| Compound | Space group | Method | Total magnetic moment per atom [μB/atom] |
|---|---|---|---|
| AcTe3 | Cmcm | r2SCAN+rVV10 | 0.00 |
| Nb2N3 | P-4m2 | r2SCAN meta-GGA | 0.00 |
| Li2ZnCl4 | I-42m | r2SCAN meta-GGA | 0.00 |
| B2 ZrN | - | r2SCAN meta-GGA | 0.13 |
| perovskite SrPdH3 | - | GGA-PBEsol | 0.00 |
| Tc3Al | P63/mmc | GGA-PBEsol | 0.00 |
| Li2HgBi | Fm-3m | r2SCAN+rVV10 | 0.00 |
| LuMgRhPt | F-43m | GGA-PBEsol | 0.00 |